r²SCAN gives a Zn atom (neighbours O at 1.96, 1.97, 2.00 and 2.07 Å; nearest metal Zn at 2.67 Å; 2.36 Å from the defect) at interstitial H (charge +1; as a hydroxyl; nearest metals Zn at 2.4 Å, Zn at 2.4 Å, Zn at 2.5 Å, Zn at 2.5 Å and Zn at 2.7 Å) in amorphous GaZnO_x (Ga/Zn = 1/5) (remark: such values missed their lab check; a learned potential made the glass) a quadrupole coupling C_Q of ⁶⁷Zn of -12.4 MHz and a field-gradient asymmetry η of 0.85. r²SCAN predicts that a Zn atom (bonded to 4 O; 2.37 Å from the defect) at interstitial H (charge +1; as a hydroxyl; nearest metals Zn at 2.4 Å, Zn at 2.4 Å, Zn at 2.6 Å, Zn at 2.6 Å and In at 2.7 Å) in amorphous InZnO_x (In/Zn = 1/5) (remark: such values missed their lab check; a learned potential made the glass) has a quadrupole coupling C_Q of ⁶⁷Zn of 24.2 MHz and a field-gradient asymmetry η of 0.53.